DFT results

Compound & Case & Method & Nearest-neighbor Cd-As distance (charge state 0) [Å] & Cd dopant offset from the lattice site at q = 0 [Å] & Nearest-neighbor Cd-As distance (charge state -1) [Å] & Cd dopant offset from the lattice site at q = -1 [Å] \\
\hline
luzonite AlGa3As4 & Cd substitutional on Al (CdAl), an ordered alloy & HSE06 & 2.56 & 0.04 & 2.57 & 0.01 \\